Computed values

formula	space group	case	functional	remark	result
Sr<sub>4</sub>PSe<sub>2</sub>	Cmcm	-	r²SCAN	-	electronic DOS in a window of about ±0.4 eV centered on the Fermi energy 0.417 states/eV per atom
MgPtGa3	I4mm	Li substituting for Mg, 20% Li	LDA	-	electronic DOS in a window of about ±0.4 eV centered on the Fermi energy 0.373 states/eV per atom
AlTi<sub>4</sub>SiC<sub>2</sub>	P-6m2	point defect Hf<sub>Ti</sub> (site 1 of 2), 1 in 16	HSE	-	electronic DOS in a window of about ±0.4 eV centered on the Fermi energy 0.299 states/eV per atom
titanium nickel silicide TiNi<sub>3</sub>Si<sub>4</sub>	Pmc2<sub>1</sub>	-	vdW-DF-cx	-	electronic DOS in a window of about ±0.4 eV centered on the Fermi energy 0.441 states/eV per atom
cobalt platinum nickel silicide CoPt<sub>4</sub>Ni<sub>3</sub>Si<sub>4</sub>	Pm	neutral point defect V<sub>Pt</sub> (12-fold site), 24-atom cell	r²SCAN+SOC	-	electronic DOS in a window of about ±0.4 eV centered on the Fermi energy 0.310 states/eV per atom
Hf3PAs	Cmcm	-	HISS	-	electronic DOS in a window of about ±0.4 eV centered on the Fermi energy 0.309 states/eV per atom
TaW<sub>2</sub> intermetallic	P6<sub>3</sub>/mmc	-	r²SCAN	-	electronic DOS in a window of about ±0.4 eV centered on the Fermi energy 0.749 states/eV per atom; G<sub>VRH</sub> 90.95 GPa; Young's modulus E in the Hill approximation 245.0 GPa; elastic constant C<sub>11</sub> 416.1 GPa; elastic constant C<sub>12</sub> 196.8 GPa; elastic constant C<sub>13</sub> 197.1 GPa
La<sub>2</sub>YSc intermetallic	Cm	-	OFR2	-	electronic DOS in a window of about ±0.4 eV centered on the Fermi energy 1.452 states/eV per atom
RuCoNi2Al4	Pmm2	-	MS-B86bl	doubtful: the average over energy may be far from the value at the Fermi level itself, and can even change the other way	electronic DOS in a window of about ±0.4 eV centered on the Fermi energy 0.441 states/eV per atom
VNi2Al	Fm-3m	Cu substituting for Ni, 1 in 16	HSE	-	electronic DOS in a window of about ±0.4 eV centered on the Fermi energy 0.473 states/eV per atom
Ru<sub>2</sub>IrCuAl<sub>2</sub> intermetallic	P4/mmm	-	TPSS	-	electronic DOS in a window of about ±0.4 eV centered on the Fermi energy 0.902 states/eV per atom
Ca<sub>2</sub>Pt<sub>4</sub>ZnSn<sub>3</sub> intermetallic	P-4m2	-	optB88-vdW	-	electronic DOS in a window of about ±0.4 eV centered on the Fermi energy 0.518 states/eV per atom